Calculated properties

| Compound | Space group | Method | Lowest q = 0 optical phonon frequency ν_opt (minus sign if imaginary) [1/cm] |
|---|---|---|---|
| YRh2Zn3 | P6/mmm, no. 191 | hybrid DFT (HSE06) | 91.99 |
| VPd5As | P4/mmm, no. 123 | PET-OMat-S (machine-learned potential) | 90.53 |